PET-OMat-S (machine-learned potential) predicts that a neutral missing tantalum atom in WTaSi$_2$C$_4$ [P3m1] (32-atom host supercell, chemical potentials taken from the elemental phases) has a formation energy of 3.17 eV. PBEsol predicts that Mg$_3$Pd (111) [Pm$\bar{3}$m] (7.2 Å thick) has a work function of 4.02 eV. LDA gives tin incorporated on the silicon sublattice (10-fold site) in NiCoSi$_4$ [R$\bar{3}$m] (substitution level 1/16) a density of states within about 0.4 eV of the Fermi level of 0.202 states/eV per atom. PBE predicts that YP (001) [Fm$\bar{3}$m] (16.8 Å thick) (remark: doubtful: it includes the strain energy of another functional's geometry) has a surface energy of 0.73 J/m2. PBEsol gives phosphorus incorporated on the oxygen sublattice in a sheet of SnO$_2$ (7.14% P-doped) a net spin moment of the cell of 1 μB and a largest spin moment on one atom of 0.295 μB. PBE predicts that TiHfO$_4$ [Cm] has a calculated widest gap near the Fermi level of 3.156 eV and a calculated gap between filled and empty levels of 3.156 eV. Measurements on TiHfO4 (orthorhombic, Pbcn) find an optical gap of 3.42 eV (film, annealed, indirect allowed transition, XPS Hf:Ti 0.38:0.62, optical absorption). HSE06 predicts that nitrogen incorporated on the oxygen sublattice (site 2 of 6) in Ti$_2$ZrPb$_3$O$_9$ [Pmm2] (5.56% N-doped) has a calculated widest gap near the Fermi level of 2.061 eV, a calculated gap between filled and empty levels of 0.000 eV, a net spin moment of the cell of 1 μB and a largest spin moment on one atom of 0.537 μB. MACE-MPA-0 (machine-learned potential) predicts that AgAu$_5$ [C2/m] has a volume of 18.0 Å³/atom. HSE06@PBE gives monoclinic As$_2$Te$_3$ a calculated smallest direct gap of 0.903 eV. When it is measured, the band gap is 1.0 eV (298 K). r2SCAN gives Se substituting for P in B2PN [P-4m2] (1 in 8) (remark: doubtful) a net spin moment of the cell of 0.182 μB and a largest spin moment on one atom of 0.004 μB. r2SCAN predicts that oxygen incorporated on the nitrogen sublattice in w-BN (substitution level 1/18) has a calculated widest gap near the Fermi level of 5.603 eV and a calculated gap between filled and empty levels of 0.000 eV. In experiments on undoped BN (hexagonal, P63/mmc), the band gap is 6.4 eV (approximate). PBE gives Ga substituting for Si (site 7 of 13) in Ge3Si13 [Pm] (3.85% Ga) (remark: doubtful) a mean distance from the doped site to its 4 nearest neighbours of 2.425 Å. PET-MAD-S 1.6 (machine-learned potential) predicts that Al$_5$P$_2$As$_3$ [I$\bar{4}$m2] has a volume of 21.9 Å³/atom. PBEsol predicts that GaAlIn₄As₆ [Cm, #8] has a mean distance from Ga to its 4 nearest neighbours of 2.481 Å and a mean distance from Al to its 4 nearest neighbours of 2.474 Å. PBE gives InAlSc$_2$N$_4$ [Cm] a hole mass (harmonic mean over directions) of 0.504 m_e, a shear modulus (Hill average) of 122.1 GPa, a Young's modulus (Hill average) of 302.6 GPa, a highest zone-centre vibration of the computed cell of 630.5 cm⁻¹, an energy of mixing from Sc3InN4 and Al3InN4 in the C2/m structure of 42.74 meV/atom and a Poisson's ratio (Hill average) of 0.239. HSE06+D4 gives a 2D sheet of LiOH [P4/nmm] (1 monolayer) an electron affinity of 0.84 eV. r2SCAN predicts that the (110) surface of LiAg2Cd [Fm-3m] (9.1 Å film) has a calculated band gap of 0.00 eV. PBEsol predicts that AlGaInP$_3$ (11$\bar{2}$0) [P3m1] (4.0 Å thick) (remark: doubtful: it includes the strain energy of another functional's geometry) has a surface energy of 0.69 J/m2. PBEsol predicts that arsenic incorporated on the carbon sublattice (site 2 of 3) in 6H-SiC [P6$_3$mc] (16.7% As-doped) has a mean distance from the doped site to its 4 nearest neighbours of 2.889 Å and a change in volume per atom of 18.04 %. PBE predicts that a neutral missing germanium atom in GeSi$_3$ [P3m1] ((0001) biaxial strain ε = -1.5%, 36-atom cell, Si-rich limit) has a formation energy of 3.06 eV. r2SCAN gives In$_4$HgMgS$_8$ [F$\bar{4}$3m] a longitudinal speed of sound in a polycrystal of 4.670 km/s, a transverse speed of sound in a polycrystal of 2.276 km/s and an elastic Debye temperature of 267.8 K. LDA gives a neutral missing phosphorus atom in K$_3$P [P6$_3$/mmc] (supercell size: 24 atoms) (remark: doubtful) a net spin moment of the cell of 0.179 μB and a largest spin moment on one atom of 0.003 μB. PBE predicts that WHfO$_4$ [P4/mmm] (remark: doubtful: it includes the strain energy of another functional's geometry) has a formation energy of -2.45 eV/atom. r2SCAN predicts that aluminum incorporated on the cobalt sublattice in Ga$_2$CoO$_4$ [I4$_1$/amd] (substitution level 1/4) (remark: doubtful: the moment doesn't fit the electron count, so bands are partly filled on this k-mesh) has a net spin moment of the cell of 2.952 μB and a largest spin moment on one atom of 2.539 μB. PBEsol gives a sheet of Al2TeSe a lattice constant a of 3.893 Å, a lattice constant b of 6.740 Å, a mean distance to the nearest neighbour of 2.550 Å, a height between the outermost atoms of 5.032 Å and a mean distance from Al to its 4 nearest neighbours of 2.566 Å. HSE06@PBE predicts that Al$_2$GaSb$_3$ [Imm2] has a calculated smallest direct gap of 1.323 eV. EAM (force field) gives a neutral vacancy in hcp Re [P6$_3$/mmc] (36-atom host supercell, chemical potentials taken from the elemental phases) a formation energy of 3.49 eV. PET-OMat-S+D3(BJ) (machine-learned potential) predicts that Ga$_3$In$_3$Sb$_5$P [P31m] has a shear modulus (Hill average) of 25.04 GPa, a Young's modulus (Hill average) of 63.88 GPa, a highest zone-centre vibration of the computed cell of 328.5 cm⁻¹ and an energy of mixing from InGaSb2 and InGaP2 in the P3m1 structure of -5.571 meV/atom. MACE-MPA-0 (machine-learned potential) predicts that NbTiCa$_2$O$_6$ [P4/mmm] has a formation energy of -3.02 eV/atom. LDA gives B1 TaC (110) (14.3 Å thick) (remark: doubtful: it includes the strain energy of another functional's geometry) a surface energy of 3.77 J/m2. As measured, TaC (phase not stated) has a mean surface energy of 1.29 J/m² (1373 K). LDA predicts that a 2D sheet of GeSb$_2$Te$_4$ [R3m] (1 monolayer) has a calculated band gap of 0.37 eV. PBE+D3 predicts that Ag (remark: doubtful: the k-mesh, or the interpolation on it, may be too coarse) has a density of states within about 0.4 eV of the Fermi level of 0.314 states/eV per atom.